First-principles data

[PBEsol on HSE06 geometries] monoclinic HfO2, defect pair of nitrogen on the oxygen site and niobium on the hafnium site, S = 1/2 center of charge +1 and roughly C1 symmetry, on the O site coordinated by 3 Hf at 2.08 Å on average (remark: this charge is never the stable one): net spin on all the Hf atoms = 0.00 electrons, net spin on all the N atoms = 0.72 electrons, net spin on all the Nb atoms = -0.02 electrons, net spin on all the O atoms = 0.29 electrons